Calculated properties

a-Si$_{3}$N$_{4}$ with 4.3 NH$_{2}$/nm² and 4.3 NH/nm², reaction C5HF6O2* + H* → Hhfac at a full inhibitor layer of hexafluoroacetylacetone (enol) (bound by Hhfac + NH2* → C5HO2F6* + NH3; 1.7 per nm²), 1.16 nm² surface unit cell; transition-state theory on ωB97M-V//r2SCAN+rVV10 (remark: r2SCAN+rVV10 missed its lab check on layers' densities and losses; its edge-sharing tetrahedra may be unusually reactive; one patch of a glass that a learned potential made; the slab has a lower form); common logarithm of the net per-site reaction rate in s⁻¹ at 150 °C, competition from other reactions ignored: -33.4; common logarithm of the net per-site reaction rate in s⁻¹ at 250 °C, competition from other reactions ignored: -24.4; common logarithm of the net per-site reaction rate in s⁻¹ at 350 °C, competition from other reactions ignored: -18.4; common logarithm of the net per-site reaction rate in s⁻¹ at 450 °C, competition from other reactions ignored: -14.0